Calculated properties

r2SCAN+D4 predicts that La<sub>2</sub>ThO<sub>4</sub>I<sub>2</sub> (I4/mmm, No. 139) (temperature: 300) has a relative weight of four-phonon processes in the scattering of heat-conducting phonons at 300 K (r2SCAN Boltzmann transport) of 5 % and a phonon mean free path at 50% cumulative lattice thermal conductivity at 300 K (BTE, r2SCAN) of 46.1 nm.
r2SCAN meta-GGA predicts that ScCu2Ge2 (I4/mmm) has a volumetric mass density of 6.72 g/cc, an E<sub>hull</sub> (compound itself excluded from the hull) of 47 meV atom⁻¹ and a density of states at the Fermi level of 0.21 per eV per atom.
r2SCAN+rVV10 gives KLiBe<sub>2</sub>F<sub>6</sub> (C2/c, No. 15) a min ω<sub>opt</sub>(Γ) of 29 cm⁻¹ and a top of the phonon spectrum at Γ with the LO–TO correction applied of 1033 cm⁻¹.
r2SCAN meta-GGA predicts that NaAs (P2<sub>1</sub>2<sub>1</sub>2<sub>1</sub>, No. 19) has a mean atomic volume of 24.1 Å³/atom.
r2SCAN+U predicts that LiMnBr3 (R-3) has a volumetric mass density of 4.02 g/cc and an E<sub>hull</sub> (compound itself excluded from the hull) of 25 meV atom⁻¹.
strained cells' levels (r2SCAN, without spin-orbit coupling) gives ZnBe<sub>2</sub>S<sub>3</sub> (Pmn2<sub>1</sub>, No. 31) (temperature: 300, bands: hse06, carriers: holes, doping: 19) a DP constant for holes of 2.7 eV.
r2SCAN meta-GGA predicts that NiPdH2 (R-3m) has a magnetic moment per atom of 0.00 Bohr magnetons per atom.
r2SCAN meta-GGA gives Ir<sub>4</sub>GaGe<sub>3</sub> (Pm, No. 6) an E<sub>form</sub> of -0.32 eV per atom.
r2SCAN meta-GGA gives fergusonite LaNbO4 (C2/c) a magnetic moment per atom of 0.00 Bohr magnetons per atom.
r2SCAN+rVV10 gives Gd<sub>2</sub>SnO<sub>2</sub>Cl<sub>4</sub> (P-3m1, No. 164) a volumetric mass density of 4.93 g/cc, an E<sub>hull</sub> (compound itself excluded from the hull) of 81 meV atom⁻¹ and a cohesive energy per atom of 5.19 eV per atom.
r2SCAN+U predicts that ZnNiO<sub>2</sub> (R-3m, No. 166) has a maximum on-site magnetic moment of 1.68 μ_B, a J<sub>s</sub> of 0.00 T and a FM stabilisation energy against the most favourable competing order of -6.5 meV per magnetic atom.
r2SCAN's bands fitted to HSE06's (with spin-orbit coupling) gives CuBe2BS4 (I-4) (temperature: 300, bands: hse06, carriers: holes, doping: 19) a HSE06 band gap of the underlying bands, including spin–orbit coupling of 3.04 eV.
r2SCAN meta-GGA gives YBrF (P4/nmm, No. 129) a lowest of the three principal plasma energies of 1.42 eV, a flat-surface solar absorptance of 58 %, a negative of the ratio of the real to the imaginary part of the permittivity at 1550 nm of 1.19, a spectral reflectance at 1550 nm of 63 % and a polarization contrast in reflectance at 1550 nm of 51 points.
r2SCAN meta-GGA gives Zr<sub>2</sub>TcAu (P4/mmm, No. 123) an E<sub>form</sub> of -0.55 eV per atom.
r2SCAN+rVV10 predicts that NaLiSn (P6<sub>3</sub>/mmc, No. 194) has an E<sub>form</sub> of -0.26 eV per atom.
r2SCAN+D4 predicts that NbSe<sub>2</sub>Br<sub>2</sub> (C2/m, No. 12) has an electron density-of-states effective mass of 4.82 mₑ, a minimum CB to CB+1 separation ΔE<sub>min</sub> around the CBM of 0.57 eV, an electron effective mass in the lightest direction of 0.44 mₑ, a m*<sub>e</sub> along the heaviest axis of 5.71 mₑ, a vertical energy gap from the conduction band edge to the next band up of 0.75 eV and a hole density-of-states effective mass of 3.58 mₑ.
r2SCAN meta-GGA predicts that Na2TaSbO6 (P21/m) has a mean atomic volume of 11.5 Å³/atom.
DFT (PBEsol) gives ScIr<sub>3</sub>B (Pm-3m, No. 221) an intrinsic (phonon-limited) resistivity along the easy transport direction at 300 K of 25.17 μΩ-cm, an electrical resistivity anisotropy ratio (max/min) of 1.00 and an electrical resistivity of a square nanowire 8 nm wide at 300 K of 43.8 μΩ-cm.
an independent-particle absorption spectrum (r2SCAN, shifted to HSE06's gap) predicts that K2PdF4 (C2/m) (remark: by direct transitions alone, 0.09 eV above the indirect gap) has an absorption onset (α = 1 μm⁻¹) of 4.35 eV.
r2SCAN meta-GGA gives Zr<sub>5</sub>NiSb<sub>9</sub> (P4/n, No. 85) a current spin polarization P (majority minus minority) of 0.0 %, a minimum directional plasma frequency of 1.24 eV, a maximum plasma frequency over all directions of 3.31 eV, a resistivity × mean free path (ρλ) of 30.5 10⁻¹⁶ Ω m², a product of bulk resistivity and mean free path along the most favourable axis of 22.4 10⁻¹⁶ Ω m² and a resistivity × electron MFP, worst axis of 107.8 10⁻¹⁶ Ω m².
PBEsol, at 300 K with vibrations predicts that YThP<sub>2</sub> (R-3m, No. 166) has a vibrationally corrected PBEsol equilibrium volume at 300 K of 23.40 Å³/atom.
r2SCAN meta-GGA gives CaNiGe<sub>2</sub> (Cmcm, No. 63) a bandwidth of hyperbolic dispersion of 0.00 eV, a C* value in CIELAB colour space of 6, a CIELAB lightness of 70, an a* of 5, a CIELAB b* of 4 and a lowest of the three principal plasma energies of 3.96 eV.
r2SCAN meta-GGA predicts that NaBiP2Se6 (P21) has a mean atomic volume of 26.2 Å³/atom.
r2SCAN meta-GGA predicts that CsRbAsP<sub>2</sub> (Fmmm, No. 69) has a magnetic moment per atom of 0.00 Bohr magnetons per atom.